At the hybrid DFT (HSE06) level, K2NiF4-type Rb2MgF4 shows a calculated band-gap energy of 8.61 eV. According to DFT (r2SCAN), NaMoSi2O6 [P-1] has a volumetric mass density of 4.09 g/cm³, an energy relative to the most stable decomposition products of 10 meV/atom and a cohesive energy per atom of 5.91 eV per atom. According to hybrid DFT (HSE06), UO2F2 [R-3m] has a calculated band-gap energy of 5.00 eV. At the spin-polarised G0W0 from r2SCAN level, Mn1 O4 S1 [Cmcm, no. 63] (start: r²SCAN) shows an energy of the lowest unoccupied d state above the CBM (G0W0 from r2SCAN) of 0.47 eV. At the DFT (r2SCAN) level, UIr [I213] shows a ΔEf of -0.59 eV per atom. According to DFT (r2SCAN), As2 Be2 Li1 Rb1 [P-3m1, no. 164] has an atomic volume of 19.7 A^3/atom. At the DFT (r2SCAN) level, Ba1 O4 Pb2 [C2/m, no. 12] shows a volumetric mass density of 8.26 g/cm³, an energy relative to the most stable decomposition products of 93 meV/atom and a cohesive energy per atom of 4.35 eV per atom. At the r2SCAN+D4 level, H3 Mo1 O4 [P1, no. 1] shows a ΔEf of -1.39 eV per atom. According to r2SCAN+rVV10, Nd3(OH)9·4H2O [Pm, no. 6] has a ΔEf of -1.72 eV per atom. At the DFT (r2SCAN) level, O6 Pd1 Sr2 W1 [P2_1/c, no. 14] shows a ΔEf of -2.40 eV per atom. According to DFT (r2SCAN), Cr2 Cu1 O4 [I4_1/amd, no. 141] has a volumetric mass density of 5.47 g/cm³, an energy relative to the most stable decomposition products of 8 meV/atom and a cohesive energy per atom of 5.13 eV per atom. When Cr2 Cu1 O4 (I41/amd) is measured, the density is 5.4 g/cm³ (tetragonal spinel). At the r2SCAN+rVV10 level, CsNaSnO3 [Cmcm] shows a volumetric mass density of 5.28 g/cm³ and a cohesive energy per atom of 4.18 eV per atom. According to DFT (r2SCAN), Ga2 Mn3 Y3 Zn1 [P-62m, no. 189] has a maximum local magnetic moment of 4.11 Bohr magnetons, a μ_0M_s of 0.00 T, an unsigned degree of spin polarisation at EF of 0.0 % and a FM stabilisation energy against the most favourable competing order of -148.8 meV per magnetic atom. At the DFT-PBE level, Be1 Cs2 S4 Si1 [F222, no. 22] shows an atomic volume of 30.1 A^3/atom. At the DFT-PBEsol level, Cr1 Fe8 Ti7 [Pm-3m, no. 221] shows a magnetic moment of 0.00 μB/atom. At the DFT-PBE level, C3 Hf2 N1 W2 [P6_3/mmc, no. 194] shows a volumetric mass density of 14.31 g/cm³, an energy relative to the most stable decomposition products of 80 meV/atom, a cohesive energy per atom of 7.98 eV per atom and a total DOS at the Fermi energy of 0.29 per eV per atom. According to DFT-PBE, Fe2 Hf3 O13 Ta2 [C2/m, no. 12] has an atomic volume of 13.5 A^3/atom. According to DFT (r2SCAN), P2 Ti1 [Pnma, no. 62] (no spin) has a modulus of rigidity of 96 GPa and a Young's modulus of 233 GPa. According to r2SCAN+U+rVV10, H1 K1 Mn2 O4 [P2_1/m, no. 11] has a ΔEf of -1.80 eV per atom. According to DFT (r2SCAN), B12 Ni5 V3 [Pm, no. 6] has an atomic volume of 7.8 A^3/atom. At the r2SCANh level, Be1 Cl1 F1 [Cc, no. 9] shows an atomic volume of 18.0 A^3/atom. According to DFT-PBE, TlNbCl6 [C2/c] has a volumetric mass density of 3.17 g/cm³, an energy relative to the most stable decomposition products of -33 meV/atom and a cohesive energy per atom of 3.49 eV per atom. According to DFT (r2SCAN), Si [I41/a] has a volumetric mass density of 2.57 g/cm³, an energy relative to the most stable decomposition products of 203 meV/atom and a cohesive energy per atom of 4.47 eV per atom. In experiments on Si (Fd-3m), the density is 2.33 g/cm³ (bulk) and the cohesive energy is 4.63 eV per atom (experimental). According to DFT (r2SCAN), Ge3 Ir1 Li6 O12 [P1, no. 1] has a calculated min. direct gap of 0.64 eV.